[rev-vdW-DF2 with spin-orbit coupling] WS2, 6 layers, stacked AbA BcB CaC BcB CaC AbA, site letters run upward through the stack, cations lowercase and anions uppercase (remark: not checked against measurements): fraction of the VBM probability density in layer 6 from the bottom = 8 %, CB edge position (0.53 of the way from the zone centre to K) vs. top vacuum level = -4.504 eV, fraction of the CBM state localized on layer 1 from the bottom = 18 %, fraction of the CBM state localized on layer 2 from the bottom = 26 %, fraction of the CBM state localized on layer 3 from the bottom = 21 %, fraction of the CBM state localized on layer 4 from the bottom = 24 %